amorphous InGaZnO4 generated with a cooling rate of 270 K/ps, O atom (neighbours Ga at 1.86 Å (which has 4 O), Zn at 1.96 Å (4 O), In at 2.31 Å (6 O), In at 2.35 Å (5 O)), sample 3, generated by quenching, no defect introduced, smeared by 1 eV, energy axis anchored to the peak position measured for ZnO by r²SCAN with half a core hole (remark: not checked against measurements; a learned potential made the glass) -> O K-edge XAS peak cross-section (1st of 4 peaks) 1.19 Mb, O K-edge absorption cross section at the 2nd of 4 peaks 1.22 Mb, O K-edge NEXAFS cross section at the 3rd of 4 maxima 0.63 Mb, absolute height of the 4th of 4 oxygen K-edge XAS peaks 0.41 Mb